DFT results

Formula	Theory	Most stable charge with Fermi level in mid gap [e]	Highest stable charge [e]	Lowest stable charge [e]
Mn-for-Mo substitution in a freestanding 2H-phase MoSe2 monolayer	dielectric-dependent range-separated hybrid r2SCAN	0.00	1	-1